DFT results

With DFT (PBE), we obtain for P substituting for C in Ti3AlC2 [P63/mmc] (25% P) a density of states within about 0.4 eV of the Fermi energy of 0.486 states/eV per atom.

Calculations on Ta2TiVO8 [Cm] with DFT-LDA yield a density of states within about 0.4 eV of the Fermi energy of 0.380 states/eV per atom, a spin polarization around the Fermi energy of 49.46 % and a maximum local spin moment of 1.328 μ_B.

Calculations on MoTiSi2 [Pmn2_1] with DFT (PBEsol) yield a density of states within about 0.4 eV of the Fermi energy of 0.593 states/eV per atom.

Calculations on Ti2NbSnS8 [P-1] with rev-vdW-DF2 (remark: doubtful) yield a density of states within about 0.4 eV of the Fermi energy of 0.326 states/eV per atom.